DFT results

| formula | symmetry | case | functional | result |
|---|---|---|---|---|
| Ga4PAs3 | R3m | - | r2SCAN meta-GGA | formation energy from the elements -0.47 eV atom⁻¹ |
| AsSBr | P-1 | at 4 GPa | rVV10 | lowest zone-centre optic mode frequency (negative when imaginary) 67.55 cm-1 |
| Co5IrNi3 | P31m | - | PBEsol+SOC | net spin moment 1.13 μB/atom |
| Sc2LuAlO6 | R-3 | - | DFT (PBEsol) | static k value 16.0 |